Computed values

| crystal | symmetry | theory | result |
|---|---|---|---|
| orthorhombic Ca3Mg2Al9 | No. 71 | r2SCAN | interband imaginary permittivity ε″ at 0.5 eV 59; interband imaginary permittivity ε″ at 0.75 eV 41; interband imaginary permittivity ε″ at 1 eV 27; interband imaginary permittivity ε″ at 1.25 eV 29; interband imaginary permittivity ε″ at 1.5 eV 31; interband imaginary permittivity ε″ at 2 eV 32 |
| orthorhombic In5Bi | No. 65 | r2SCAN | electron occupation of the 5s subshell per indium atom 1.4; E_F-referenced center of mass of the occupied In 5s partial DOS -4.41 eV; electron occupation of the 5p subshell per indium atom 1.6; E_F-referenced center of mass of the occupied In 5p partial DOS -3.57 eV; electron occupation of the 6s subshell per bismuth atom 1.8; E_F-referenced center of mass of the occupied Bi 6s partial DOS -10.61 eV |